Simulation summary

formula; symmetry; system; method; remark; shortest Co–O separation, defect charge +4 [Å]; displacement of Co from the lattice site in charge state +4 [Å]
rhombohedral yttrium oxyfluoride; R-3m; Co dopant on an Y site (Co_Y); DD-RSH-CAM; this charge state isn't settled; 1.76; 0.70